First-principles data

| formula | space group | system | functional | remark | directional harmonic mean hole mass ⟨1/m_h*⟩⁻¹ [m0] |
|---|---|---|---|---|---|
| MgI2O6 | P21 | +4.5% shear strain between [010] and [001] | GGA-PBE | doubtful | 3.917 |